| Crystal | Space group | System | Functional | Remark | Result |
|---|---|---|---|---|---|
| F on Se's site in free-standing monolayer WSe2 (2H) under 4% biaxial tension | - | - | r2SCAN+rVV10 | not checked against measurements | neutral defect formation energy referenced to F₂ gas and solid Se -0.34 eV |
| rhombohedral LaAlO3 | R-3c | Sr on La's site next to interstitial H, in its lowest form at each charge | HSEsol | the pair may not be bound; not checked against measurements | E(0/−2) - E_VBM 4.54 eV |
| CH2CF2 adsorbed on Ir(100) | - | - | RPBE//rev-vdW-DF2 | the same calculation in rev-vdW-DF2 missed its lab check on binding energies | ΔG_ads (harmonic approximation, 200 °C, 10 Pa) 0.48 eV; ΔG_ads (harmonic approximation, 300 °C, 10 Pa) 0.75 eV; ΔG_ads (harmonic approximation, 400 °C, 10 Pa) 1.00 eV |
| hexagonal palladium silicide (Pd₂Si) | P6̄2m, #189 | iron diffusion via vacancies, on Pd's site, paired with a vacancy of Pd | RPBE on r2SCAN geometries | not checked against measurements; a lower path may be missing; activation energies built on it missed their lab check | E_m in the (001) plane 0.84 eV; upper-bound activation energy for migration in three dimensions 0.84 eV; E_saddle,max (solute hops) − E_min (solute–vacancy pair) 0.84 eV |
| reaction Cu(hfac)(cod)* → Cu(cyclo[CH2CH2CHCHCH2CHCHCH])(hfac)* + H* on Al-terminated θ-CuAl2(001) precovered with 1.6 hfac per nm² | - | 1.83 nm² cell, cod: 1,5-cyclooctadiene, hfac: hexafluoroacetylacetonate | rev-vdW-DF2 | this method missed its lab check on clean surfaces' barriers; the surface itself rearranges; the layer rearranges into a higher form than its reference, and a lower one may exist; an adsorbed state may be short-lived; it may split as it lands; the barrier may be far too high, as the path may not begin at the reactant's lowest pose; the barrier may be too low, as DFT didn't follow the whole path | E_a from the adsorbed reactant 1.95 eV |
| antiferrodistortive strontium titanate | - | molybdenum dopant on a titanium site, charge 0, spin 1, about C4h symmetry, nucleus: O with 1 Mo at 1.96 Å, 1 Ti at 1.97 Å and 2 Sr at 2.70 to 2.71 Å, 1.96 Å from the atom with the most spin, mean of 4 alike | PBEsol on HSE06 geometries | some of the distortion may be the host's own | isotropic hyperfine parameter a for ¹⁷O 1.57 MHz; axial component of the ¹⁷O hyperfine tensor, (A∥ − A_iso)/2 -2.41 MHz; ¹⁷O quadrupole coupling constant -0.76 MHz; N↑ − N↓ in the atom's Voronoi cell 0.037 electrons |
| GaN(0001) with 75 % F coverage relative to top-layer Ga | - | ligand transfer F* + SiHCl(CH3)2 → Cl* + SiHF(CH3)2, which hands Cl to a top Ga atom (originally bonded to 3 N and 3 F), 1.40 nm² cell | r2SCAN+rVV10 | not checked against measurements; the polar slab has an unscreened field | reactant adsorption energy before reaction (negative means binding) -1.48 eV; ΔE_rxn (separated reactants → adsorbed products, before desorption) -1.94 eV; overall reaction energy for the lowest-energy surface structure found, separated reactants to separated products -0.84 eV |
| α-alumina | - | fluorine–hafnium defect pair (F_O–Hf_Al), charge -1, spin 1/2, about C1 symmetry, nucleus: O with 4 Al at 1.87 to 2.01 Å, 3.32 Å from the atom with the most spin | DD-PBE0 on HSE06 geometries | - | isotropic hyperfine parameter a for ¹⁷O -45.4 MHz; axial component of the ¹⁷O hyperfine tensor, (A∥ − A_iso)/2 -6.15 MHz; ¹⁷O quadrupole coupling constant 2.52 MHz; N↑ − N↓ in the atom's Voronoi cell 0.062 electrons |
| cubic diamond (carbon) | - | yttrium on a lattice site, charge +2, spin 3/2, about C3v symmetry | r2SCAN on HSE06 geometries | such values missed their lab check; the ground state is unsure; not corrected for spin contamination | spin-spin contribution to the zero-field splitting D 1835 MHz; absolute value of the rhombic ZFS parameter E (spin-spin part) 0.00 MHz |
| clean Si(001)-2×1 | - | band of the symmetric B-H stretch of BH2 bonded to two Ge (one mode per cell) at the reacting site after the step BH3(g) → BH2* + H* (at the two atoms of one dimer (bare Ge and bare Ge)), 2.4 nm² cell | r2SCAN+rVV10 | not checked against measurements; the product may have lower forms | IR intensity per cell from the dynamic dipole normal to the surface 17 km/mol |
| cubic indium oxide | - | hafnium–vacancy defect pair (Hf_In–V_In), charge -1, spin 1/2, on the In site with 6 O at a mean 2.18 Å and the In site with 6 O at a mean 2.19 Å, about C1 symmetry, nucleus: In with 6 O at 2.12 to 2.22 Å, 2.16 Å from the atom with the most spin | hybrid DFT (HSE06) | this charge is never the stable one | quadrupolar coupling constant C_Q of ¹¹⁵In -104 MHz; asymmetry parameter η 0.65; N↑ − N↓ in the atom's Voronoi cell -0.006 electrons; s-orbital spin population in the atom's PAW sphere -0.005 electrons; atomic p spin population ρ_p (PAW sphere) -0.007 electrons; d-projected spin magnetization within the atom's PAW sphere 0.001 electrons |
| hafnon (hafnium silicate) | - | fluorine–silicon defect pair (F_O–Si_Hf), charge 0, spin 1/2, about C1 symmetry, nucleus: O with 1 Si at 1.60 Å and 1 Hf at 2.15 Å, 2.45 Å from the atom with the most spin | hybrid DFT (HSE06) | - | isotropic hyperfine parameter a for ¹⁷O -87.9 MHz; axial component of the ¹⁷O hyperfine tensor, (A∥ − A_iso)/2 -7.86 MHz; ¹⁷O quadrupole coupling constant 2.61 MHz; asymmetry parameter η 0.87; N↑ − N↓ in the atom's Voronoi cell 0.064 electrons; s-orbital spin population in the atom's PAW sphere 0.010 electrons |
| homogeneous gas reaction Zn(C₂H₅)₂ + O → Zn(C₂H₄)(C₂H₅) + OH (abstraction by O) | - | - | r2SCAN-D4//ωB97X-D3(BJ) | the same calculation in ωB97M-V missed its lab check on activation energies; the saddle lies below the separated products | enthalpic barrier at 298 K from infinitely separated reactants along the triplet reaction path -157.1 kJ/mol |
| gaseous AlCl2(iPr-amd) | - | name: dichloro(N,N'-diisopropylacetamidinato)aluminium | PBE0-D3(BJ)//ωB97X-D3(BJ) | not checked against measurements; the ion is at best metastable; a dipole-bound anion wouldn't show in this basis | adiabatic electron affinity E_ea 0.00 eV |
| clean monoclinic HfO₂(1̄11) slab | - | surface Hf atom (bonded to 5 O, and to Cl of the adsorbate; 0.8 Å below the adsorbate-free surface's top heavy atom) beside the adsorbed product of the step TiCl3* → TiCl2* + Cl* (earlier: TiCl4 dissociates at its bond to Cl), coverage 0.76 per nm² | r2SCAN ΔSCF on r2SCAN+rVV10 geometries | its lab check passed, but had no case like this; its calibration, in a metal, may not carry over; the product may have lower forms; less sure for a transition metal in a compound | Hf 4f7/2 binding energy (referenced to the vacuum level of the adsorbate-free surface, calibrated to one measured line) 21.60 eV |
| hexagonal AlNTi₂ | P6₃/mmc, #194 | calcium diffusion via vacancies, on Al's site, paired with a vacancy of Al | PBEsol on r2SCAN geometries | the same calculation in r2SCAN missed its lab check | activation energy of diffusion at a fixed vacancy concentration 0.56 eV |
| polar orthorhombic (Pca21) Hf0.5Zr0.5O2 with Ba on 3.12% of the cation sites and compensating vacancies on 1.56% of the O sites | - | clamped to the polar phase's (001) plane at -3% biaxial strain, in its own lowest orientation, one quasi-random Zr16Hf15BaO63 cell | HSE06 on r2SCAN+rVV10 geometries | not checked against measurements | ΔE relative to the polar Pca2_1 film -63.2 meV per formula unit |
| reaction Rh(acac)(cod)* → Rh(cod)* + acac* on Rh(211) precovered with 1.1 acac per nm² | - | 1.78 nm² cell, acac: acetylacetonate, cod: 1,5-cyclooctadiene | harmonic transition-state theory on optB88-vdW//rev-vdW-DF2 | the same calculation in rev-vdW-DF2 missed its lab check on clean surfaces' barriers; the barrier may be far too high, as the path may not begin at the reactant's lowest pose; may be too fast, as any rise to the separated fragments isn't counted | log10 of the forward rate constant in s⁻¹ at 200 °C -2.5; log10 of the forward rate constant in s⁻¹ at 300 °C 0.5; log10 of the forward rate constant in s⁻¹ at 400 °C 2.5; decadic logarithm of the reactive sticking coefficient at 300 °C in the absence of blocking by the layer 0.0 |
| amorphous oxide of In and Ga in the atomic ratio 3:1 | - | O atom (bonded to 2 In and 1 Ga; 3.97 Å from the defect) at interstitial H (charge -1; as H on metal; nearest metals Ga at 1.6 Å, Ga at 2.9 Å, In at 2.9 Å, In at 3.0 Å and Ga at 3.2 Å) | HSE06 on r2SCAN geometries | such values missed their lab check; a learned potential made the glass; usually not the lowest form at this charge | C_Q(¹⁷O) 5.53 MHz |
| polar o-HfO₂ with 6.25% of the cations replaced by Sc and 1.56% of the O sites left vacant as compensation | - | clamped to the polar phase's (111) plane at +1% biaxial strain, in its own lowest orientation, one quasi-random Hf30Sc2O63 cell | DFT (PBEsol) | not checked against measurements | pseudocubic short-axis length 5.033 angstrom; intermediate pseudo-cubic cell parameter 5.076 angstrom; largest of the three pseudocubic cell lengths 5.241 angstrom |
| Zr_Zn-doped MgZnO₂ (Pmc21) at 12.5% site fraction, 2.6×10²¹ Zr/cm³ | - | ordered alloy, periodic array of neutral dopants, at the undoped r2SCAN lattice, no spin-orbit coupling | HSE06 on r2SCAN geometries | not checked against measurements; the host is distorted throughout the cell; the valence band edge is ill-defined | center of gravity of the zirconium d level in the conduction band referenced to the valence band maximum 6.83 eV; Zr d-band minimum in the conduction band (relative to E_V) 6.00 eV; Zr d-level top in the CB (relative to VBM) 7.67 eV; electron occupancy of the resonant Zr d level in the CB 0.0 %; percentage zirconium character of the resonant Zr d level in the conduction band 57 % |
| amorphous oxide of Ga and Zn in the atomic ratio 1:1 | - | O atom (of a hydroxyl; neighbours Zn at 1.96 Å (which has 4 O), Zn at 2.04 Å (4 O), Zn at 2.12 Å (4 O); H at 0.979 Å; 0.98 Å from the defect) at interstitial H (charge +1; as a hydroxyl; nearest metals Zn at 2.4 Å, Zn at 2.4 Å, Zn at 2.6 Å, Ga at 2.7 Å and Zn at 2.7 Å), 1 eV broadening, energy scale calibrated to ZnO's measured peak | LAK with a full core hole on r2SCAN geometries | not checked against measurements; a learned potential made the glass; includes a lasting rearrangement of the glass | O K-edge absorption cross section at the 1st of 3 peaks 1.33 Mb; σ_abs at O K-edge peak 2 of 3 1.28 Mb; peak absorption cross section σ_peak at the oxygen K edge (3rd peak out of 3) 0.48 Mb |
| amorphous In-Ga oxide (In:Ga = 1:2) | - | Ga atom (bonded to 4 O; 3.40 Å from the defect) at an O vacancy holding two H (charge 0; as two H on metals; the missing O was bonded to 2 In and 1 Ga; nearest metals Ga at 1.9 Å, Ga at 2.7 Å, In at 2.9 Å, Ga at 3.2 Å and In at 3.3 Å) | DFT (r2SCAN) | such values missed their lab check; a learned potential made the glass | quadrupole interaction constant C_Q of the ⁷¹Ga nucleus 24.9 MHz; electric field gradient asymmetry parameter 0.86 |
| initially bare Pd(111), after adsorbing 5.1 Cl per nm² | - | removal of one surface atom as Pd(g), 0.79 nm² cell | rev-vdW-DF2//r2SCAN+rVV10 | not checked against measurements; an upper bound; its electronic state is in doubt; r2SCAN+rVV10's magnetism here may be an artefact | removal energy of the most easily removed site found, with surface species providing any ligands 4.58 eV |